| formula | space group | case | method | volume [Å³ per atom] |
|---|---|---|---|---|
| Ag3Pd2Sn | C2 | at 10 GPa | HSE06 | 16.0 |